Simulation summary

crystal	space group	theory	result
HfAs2Se2	R-3m	r2SCAN+rVV10	magnetization M 0.0 μB/atom
LaMg5Sb9Se9S11	P1	r²SCAN	G 12 GPa; Young modulus 31 GPa
TlBiS4	Ibca	r2SCAN+rVV10	mass per unit volume 6.16 g/cm^3; energy relative to competing phases 41 meV per atom; cohesive energy per atom 3.14 eV per atom
Y3ScO6	Ia-3	r2SCAN0	average volume per atom 14 A^3/atom